At the r²SCAN level, SrAgF4 (C2/m, #12) shows an rms vibrational amplitude of silver along a single axis at T = 0 K of 0.043 Å, an rms vibrational amplitude of strontium along a single axis at T = 0 K of 0.041 Å and an rms vibrational amplitude of fluorine along a single axis at T = 0 K of 0.067 Å.
According to r²SCAN, Ta2NiRuSn2 (I-42d, #122) (remark: without LO-TO splitting) has an ω_max(Γ) of 256 cm⁻¹.